First-principles data

According to evGW0@r2SCAN, Ge2Si [Pmm2] has a theoretical max. energy gap near E$_{F}$ of 0.618 eV and a theoretical gap between the highest occupied and lowest unoccupied levels of 0.618 eV. According to TM, a substitutional Al impurity at the Zn site (site 1 of 3) in Mg$_{2}$Zn$_{5}$O$_{7}$ [C2/m, monoclinic] (site fraction 1/15) has a theoretical max. energy gap near E$_{F}$ of 1.587 eV and a theoretical gap between the highest occupied and lowest unoccupied levels of 0.000 eV. At the DFT-HSE06 level, CdZnTe$_{2}$ [C2, monoclinic] shows a theoretical max. energy gap near E$_{F}$ of 1.775 eV and a theoretical gap between the highest occupied and lowest unoccupied levels of 1.775 eV. At the MS-PBEl level, a substitutional Sc impurity at the Sr site in SrCa$_{3}$O$_{4}$ [Pm-3m, cubic] (site fraction 1/4) (remark: doubtful: the moment doesn't fit the electron count, so bands are partly filled on this k-mesh) shows a theoretical max. energy gap near E$_{F}$ of 3.830 eV and a theoretical gap between the highest occupied and lowest unoccupied levels of 0.000 eV. According to DFT-HSE06, a neutral S antisite on the Hg site (next to 2 Cl) in K$_{2}$Hg$_{2}$SO$_{3}$Cl$_{4}$ [P2$_{1}$/m, monoclinic] (periodic cell with 24 atoms) has a theoretical max. energy gap near E$_{F}$ of 1.175 eV, a theoretical gap between the highest occupied and lowest unoccupied levels of 1.175 eV, a total spin magnetic moment of the cell of 2 Bohr magnetons and a maximum site-projected spin moment of 0.857 Bohr magnetons. At the DFT-HSE06 level, MgAs2 [I4122] shows a theoretical max. energy gap near E$_{F}$ of 1.512 eV and a theoretical gap between the highest occupied and lowest unoccupied levels of 1.512 eV. According to DFT-HSE06, a neutral vacancy on the O sublattice (site 2 of 3) in Sr$_{2}$AlBiO$_{6}$ [P2$_{1}$/c, monoclinic] (periodic cell with 40 atoms) has a theoretical max. energy gap near E$_{F}$ of 2.152 eV and a theoretical gap between the highest occupied and lowest unoccupied levels of 2.152 eV. At the DFT-r2SCAN level, a neutral missing Cd atom (site 5 of 8) in ordered CdS0.125Se0.125Te0.75 [R3m] (48-site supercell) shows a theoretical max. energy gap near E$_{F}$ of 0.532 eV and a theoretical gap between the highest occupied and lowest unoccupied levels of 0.000 eV. At the DFT-HSE06 level, a substitutional Si impurity at the N site in Sc$_{3}$NO$_{3}$ [P2$_{1}$/m, monoclinic] (site fraction 1/4) shows a theoretical max. energy gap near E$_{F}$ of 0.860 eV, a theoretical gap between the highest occupied and lowest unoccupied levels of 0.562 eV, a total spin magnetic moment of the cell of 1 Bohr magnetons and a maximum site-projected spin moment of 0.235 Bohr magnetons. In experiments on undoped BeSe (F-43m), the band gap is 4.2 eV. According to DFT-HSE06, Rh substituting for Be in zinc-blende BeSe [F-43m] (1 in 27) (remark: doubtful) has a theoretical max. energy gap near E$_{F}$ of 1.461 eV. At the DFT-HSE06 level, a substitutional Al impurity at the Cd site (site 2 of 2) in MgCd$_{2}$Hg$_{4}$Te$_{7}$ [P1, triclinic] (site fraction 1/4) shows a theoretical max. energy gap near E$_{F}$ of 0.624 eV and a theoretical gap between the highest occupied and lowest unoccupied levels of 0.000 eV. At the B3PW91 level, a substitutional As impurity at the S site (next to 4 Bi) in SrBi$_{2}$S$_{4}$ [Cmcm, orthorhombic] (x_As = 12.5%) shows a theoretical max. energy gap near E$_{F}$ of 0.936 eV, a theoretical gap between the highest occupied and lowest unoccupied levels of 0.936 eV, a total spin magnetic moment of the cell of 1 Bohr magnetons and a maximum site-projected spin moment of 0.386 Bohr magnetons. At the DFT-HSE06 level, a substitutional Cl impurity at the Te site (site 2 of 4) in Cd$_{7}$Se$_{3}$Te$_{4}$ [R3m, rhombohedral] (site fraction 1/12) shows a theoretical max. energy gap near E$_{F}$ of 0.583 eV and a theoretical gap between the highest occupied and lowest unoccupied levels of 0.000 eV. According to DFT-HSE06, a neutral Rb antisite on the Au site in Rb$_{3}$K$_{2}$AuBi$_{2}$ [R-3m, rhombohedral] (periodic cell with 32 atoms) has a theoretical max. energy gap near E$_{F}$ of 0.683 eV and a theoretical gap between the highest occupied and lowest unoccupied levels of 0.683 eV. At the r2SCAN+D3(BJ) level, a neutral Cd antisite on the Mg site in Mg$_{2}$Cd$_{3}$S$_{5}$ [Imm2, orthorhombic] (periodic cell with 30 atoms) shows a theoretical max. energy gap near E$_{F}$ of 2.162 eV and a theoretical gap between the highest occupied and lowest unoccupied levels of 2.162 eV. According to Hartree-Fock, In$_{7}$AlAs$_{8}$ [R3m, rhombohedral] has a theoretical max. energy gap near E$_{F}$ of 6.147 eV and a theoretical gap between the highest occupied and lowest unoccupied levels of 6.147 eV. According to SCAN, La substituting for Mo in Mg2Mo3O8 [P63mc] (1 in 6) (remark: doubtful: the cells may differ in a second way, such as a distortion that only some of them made, so their differences needn't come from the stated change) has a theoretical max. energy gap near E$_{F}$ of 0.707 eV and a theoretical gap between the highest occupied and lowest unoccupied levels of 0.000 eV. In experiments on undoped LuPO4 (I41/amd), the band gap is 8.27 eV (approximate value). According to DFT-r2SCAN, a neutral vacancy on the Lu sublattice in scheelite lutetium orthophosphate (periodic cell with 24 atoms) has a theoretical max. energy gap near E$_{F}$ of 6.136 eV and a theoretical gap between the highest occupied and lowest unoccupied levels of 0.000 eV. According to DFT-r2SCAN, Mg2HgSe3 [Cc] has a theoretical max. energy gap near E$_{F}$ of 1.729 eV and a theoretical gap between the highest occupied and lowest unoccupied levels of 1.729 eV. According to DD-r2SCANH, Ba2MgP2 [Cmc21] has a theoretical max. energy gap near E$_{F}$ of 1.839 eV and a theoretical gap between the highest occupied and lowest unoccupied levels of 1.839 eV. At the DFT-HSE06 level, a substitutional Sb impurity at the Sn site in Ca$_{6}$Sn$_{2}$NF [I4/mmm, tetragonal] (site fraction 1/6) shows a theoretical max. energy gap near E$_{F}$ of 0.557 eV and a theoretical gap between the highest occupied and lowest unoccupied levels of 0.000 eV. At the DFT-HSE06 level, a neutral Ta antisite on the Fe site in langasite Ba$_{3}$Fe$_{3}$Si$_{2}$TaO$_{14}$ (periodic cell with 46 atoms) (remark: not the ground state) shows a theoretical max. energy gap near E$_{F}$ of 2.401 eV, a theoretical gap between the highest occupied and lowest unoccupied levels of 0.311 eV, a total spin magnetic moment of the cell of 23 Bohr magnetons and a maximum site-projected spin moment of 4.007 Bohr magnetons. According to DD-r2SCANH, a substitutional Be impurity at the Mg site (4-fold site) in CaMg$_{2}$PBi [P3m1, trigonal] (site fraction 1/18) has a theoretical max. energy gap near E$_{F}$ of 1.466 eV and a theoretical gap between the highest occupied and lowest unoccupied levels of 1.466 eV. According to DFT-HSE06, TiSi3C4 [P3m1] has a theoretical max. energy gap near E$_{F}$ of 1.505 eV and a theoretical gap between the highest occupied and lowest unoccupied levels of 1.505 eV.